{"compound": "gaseous MoCl4", "system": "10 Pa in 100 Pa N2", "method": "unimolecular rate theory on ωB97M-V//PBE0-D3(BJ)", "remark": "this method missed its lab check on main-group rates", "common logarithm of the upper bound to the total one-step unimolecular thermal decomposition rate in s⁻¹ at 100 °C": -28.2, "common logarithm of the upper bound to the total one-step unimolecular thermal decomposition rate in s⁻¹ at 200 °C": -19.1, "common logarithm of the upper bound to the total one-step unimolecular thermal decomposition rate in s⁻¹ at 300 °C": -13.3, "common logarithm of the upper bound to the total one-step unimolecular thermal decomposition rate in s⁻¹ at 400 °C": -9.4, "minimum possible temperature for the overall single-step unimolecular decomposition rate to reach 0.01 s⁻¹ [°C]": 755}
{"compound": "gaseous Pt(MeCp)(CH3)3", "system": "10 Pa in 100 Pa N2", "method": "unimolecular rate theory on r²SCAN-D4//PBE0-D3(BJ)", "remark": "the same calculation in ωB97M-V missed its lab check on main-group rates; faster routes may be missing", "common logarithm of the upper bound to the total one-step unimolecular thermal decomposition rate in s⁻¹ at 100 °C": -9.1, "common logarithm of the upper bound to the total one-step unimolecular thermal decomposition rate in s⁻¹ at 200 °C": -3.2, "common logarithm of the upper bound to the total one-step unimolecular thermal decomposition rate in s⁻¹ at 300 °C": 0.7, "common logarithm of the upper bound to the total one-step unimolecular thermal decomposition rate in s⁻¹ at 400 °C": 3.4, "minimum possible temperature for the overall single-step unimolecular decomposition rate to reach 0.01 s⁻¹ [°C]": 225}